orthorhombic Zn$_2$MgCaSe$_4$ (space group Amm2) was studied in PET-OMAD-S (machine-learned potential) (remark: doubtful: the cell and its end members may not have kept one structure), where its energy of mixing from MgZnSe2 and CaZnSe2 in the Cmmm structure equals 12.14 meV/atom.